First-principles data

With HSE06 ΔSCF, we obtain for an O atom (bonded to 1 H at 0.97 Å and 2 Si at 1.75 to 1.86 Å; bonded to the added H; 1.0 Å into the amorphous SiO2 from the interface) at interstitial H (charge +1; 1.2 Å into the amorphous SiO2 from the interface) in a stack of SiO₂/Si(111) stack (remark: atoms' shifts narrowly missed their lab check; one small model of the interface; a lower structure may be missing) an O 1s CLS vs. mean BE inside defect-free a-SiO₂ of 2.52 eV.
With LAK ΔSCF on r2SCAN geometries, we obtain for an O atom (neighbours Zn at 1.92 Å (which has 4 O), Zn at 1.94 Å (4 O), Zn at 2.12 Å (4 O), In at 2.12 Å (5 O)) in amorphous InGaZnO₄ quenched at 3 K/ps (quenched, defect-free, sample ID 4) (remark: not checked against measurements; a learned potential made the glass) an O 1s core-level shift (CLS) from the mean O binding energy in the pristine film of 0.17 eV.
With r2SCAN ΔSCF on r2SCAN+rVV10 geometries, we obtain for an O atom (bonded to H and O, and to Hf of the surface; donating an H bond to O) of intact adsorbed H2O2 on hydroxylated monoclinic HfO2(-111), with 2.3 terminal OH and 2.3 bridging OH per nm² (coverage 0.76 per nm²) (remark: not checked against measurements; less sure, as electrons probably drifted into a level that the hole pulls down) an O 1s CLS vs. gaseous H₂O₂ (O site bonded to H and O) of -2.14 eV and a final-state (screening) part of the O 1s shift (relative to O bonded to H and O in gaseous H2O2) of -2.40 eV.
Calculations on an O atom (in C5HF6O2; bonded to C, and to Ga of the surface) of reacted hexafluoroacetylacetone (enol) (split into C5HF6O2 (on Ga and O) and H (on O)) on bare (010)-oriented β-Ga₂O₃ surface (areal coverage of 0.73 per square nanometer) with PBEsol ΔSCF on r2SCAN+rVV10 geometries (remark: not checked against measurements; the surface is metastable, as it has a lower form; other products may be lower) yield a core-level O 1s binding-energy shift (relative to O bonded to C in gaseous Hhfac) of -1.46 eV.
Calculations on an O atom (in C2H6InO3; bonded to 2 O) of the adsorbed product of the step O-InMe2* + O3 → O-InMe(CH2-OOOH)* (earlier: InMe3 binds at O-H and loses Me as CH4) on α-cristobalite SiO2(101) with 4.9 single silanols per nm² (coverage 0.61 per nm²) with PBEsol ΔSCF on r2SCAN+rVV10 geometries (remark: not checked against measurements; the product may have lower forms; less sure, as electrons probably drifted into a level that the hole pulls down) yield a core-level O 1s binding-energy shift (relative to O bonded to 2 O in gaseous O3) of -6.96 eV.